compound  symmetry  functional  heat of formation [eV atom⁻¹]
Hf6GaSb2  P-62m, no. 189  DFT (r2SCAN)  -0.57